First-principles data

| crystal | space group | case | theory | remark | result |
|---|---|---|---|---|---|
| RhInBr6 | C2 | - | MACE-MPA-0+D3(BJ) (machine-learned potential) | - | modulus of rigidity (Hill average) 10.35 GPa; Young's modulus (Voigt–Reuss–Hill average) 25.74 GPa; VRH Poisson's ratio 0.243 |
| MoHf4Ge3(101) surface | I4/mcm | 9.3 Å film | r²SCAN | - | calculated VBM–CBM gap 0.0 eV |
| Fe7Mn | I4/mmm | - | r²SCAN | doubtful | lowest zone-center optical phonon frequency (negative if imaginary) 149.7 cm-1 |
| Ga2SeS | Cm | 2D form, 2 layers | HSE06+D3 | - | cleavage energy 0.2 J/m^2 |
| In2AuNiPd(11-20) surface | P3m1 | 6.6 Å film | HSE06 | - | average DOS within approximately ±0.2 eV of the Fermi level 0.439 states/eV per atom |
| beta-cobalt monoaluminide | - | Zn incorporated on the Co sublattice (Zn_Co), 1 in 16 | LDA | - | average DOS within approximately ±0.4 eV of the Fermi level 0.514 states/eV per atom |
| BiSe2 (bismuth diselenide) | C2/m | 2D form, 3 layers | rVV10 | - | calculated VBM–CBM gap 0.7 eV |
| Sn2Si4CGe5 | R3 | neutral vacant Si site (Va_Si) (next to 4 Ge), 24-atom cell, from the pure elements | PBEsol | - | E_form 0.8 eV |
| KMgCl3 | P4/mbm | neutral K vacancy, 40-atom cell | HSE06 | - | calculated maximum gap around the Fermi energy 5.948 eV; calculated E_LUMO − E_HOMO 0.000 eV |
| TiWCo4 | P-6m2 | - | PBEsol | - | average DOS within approximately ±0.4 eV of the Fermi level 1.443 states/eV per atom; spin polarisation in the vicinity of the Fermi level -4.04 %; maximum local spin moment 0.589 Bohr magnetons |
| InRh2P | Pmmn | - | HISS | - | average DOS within approximately ±0.2 eV of the Fermi level 0.223 states/eV per atom |
| ULaAs2 | P4/mmm | - | r2SCAN+SOC | - | calculated VBM–CBM gap 0.0 eV |
| trigonal bismuth(III) fluoride(0001) surface | - | 7.2 Å film | r²SCAN | - | ionisation energy 8.7 eV |
| In2ScYN4 | I-4m2 | - | HSE06 | - | calculated minimum direct energy gap 2.324 eV |
| Rb3Li2I5 | Immm | (010) surface, 6.1 Å film | PET-OMAD-S (machine-learned potential) | - | surface formation energy 0.1 J/m^2 |
| L12 SnPd3 | - | Bi incorporated on the Pd sublattice (Bi_Pd), 1 in 24 | SevenNet-l3i5 (machine-learned potential) | - | ΔE_sub 1.2 eV |